We ran r²SCAN with spin-orbit coupling, by independent particles and with the shift to HSE06's gap, at long wavelengths on anti-K2NiF4-type Bi₂Ba₄O (gap: HSE06, wavelength: 589, thickness: 500) and found that its long-wave refractive index by independent particles with spin-orbit coupling is 3.13 and its long-wave birefringence by independent particles with spin-orbit coupling is 0.224.